Task: estimate the r²SCAN result for a Sb dopant on a Ge site in KAgGeF6 [No. 216] (substitution level 1/4).
Answer: total magnetization of the cell 1 μB and largest single-site spin moment (m_max) 0.257 μB

Task: estimate the SevenNet-l3i5 (machine-learned potential) result for a nanosheet of Hf4S3Te4Se.
Answer: enthalpy of mixing from the two-dimensional end members Hf4S3Se5 and Hf4S3Te5 of the same structure type -4.863 meV/atom

Task: estimate the rSCAN result for ordered In0.4Ga0.6P [No. 160].
Answer: calculated E_g 1.20 eV
In the lab, In0.4Ga0.6P (alloy, F-43m) shows an optical gap of 1.85 eV (continuous film 3-3.5 nm thick on GaP(111), ion-implanted and annealed, light absorption edge extrapolation).

Task: estimate the GGA-PBE result for YNbO4 [P21].
Answer: calculated minimum vertical band gap 2.838 eV
Experiment gives YNbO4 (C2/c) an optical gap of 4.4 eV (luminescence excitation spectrum).

Task: estimate the HSE result for a Hf dopant on a Zr site in anatase-type zirconia (substitution level 1/18).
Answer: calculated widest band gap in the vicinity of the Fermi level 5.570 eV and calculated energy separation between the highest filled and lowest empty states 5.570 eV
In the lab, undoped ZrO2 (phase not stated) shows a band gap of 5.8 eV (indirect).

Q: What does GGA-PBEsol give for Nb3S4 [No. 176]?
A: The DOS within ~0.4 eV of E_F is 0.404 states/eV per atom.

Task: estimate the PW91 result for an In dopant on a Zn site (6-fold site) in Zn2Sn3O8 [No. 186] (substitution level 1/4) (remark: doubtful: it includes the strain energy of another functional's geometry).
Answer: substitutional energy 0.06 eV

Q: What does PET-OMAD-S (machine-learned potential) give for Hf5TiMo2N4 [No. 5]?
A: The average volume per atom is 13.9 Å³ per atom.

Task: estimate the AM05 result for the (001) surface of K2SnTe3 [Cmce] (13.3 Å film).
Answer: electron affinity (EA) 3.86 eV

Q: What does GGA-PBEsol give for a nanosheet of Hf2Zr2Se5S3?
A: The mean nearest-neighbor separation is 2.579 Å, the separation of the outermost nuclei along the surface normal is 3.202 Å, the unit cell dimension a is 7.367 Å, the length of lattice vector b is 12.75 Å, the average distance from Se to its 3 nearest neighbors is 2.664 Å and the average distance from S to its 3 nearest neighbors is 2.540 Å.

Q: What does MEAM (force field) give for the (110) facet of Ir (iridium) (film 12.2 angstroms in thickness)?
A: The γ_surf is 3.06 J/m².

Task: estimate the PBE+D3(BJ) result for a neutral Se vacancy (site 3 of 4) in NbW3S4Se4 [P3m1] (36-atom cell).
Answer: DOS within ~0.4 eV of E_F 0.219 states/eV per atom

Task: estimate the r²SCAN result for Zr3Ti2Si3 [No. 193].
Answer: DOS within ~0.4 eV of E_F 0.540 states/eV per atom

Task: estimate the PET-OMat-S (machine-learned potential) result for pyrite-type nickel disulfide(110) surface [No. 205] (film 7.8 angstroms in thickness).
Answer: γ_surf 0.52 J/m²

Task: estimate the GGA-PBE result for Al3PAs2 [No. 156].
Answer: unit cell dimension a 3.998 Å and c-axis length 9.793 Å

Task: estimate the rVV10 result for a nanosheet of WTe2 (tungsten ditelluride) [No. 160] (layer number N = 1).
Answer: mean nearest-neighbor separation 2.766 Å, separation of the outermost nuclei along the surface normal 3.663 Å and unit cell dimension a 3.592 Å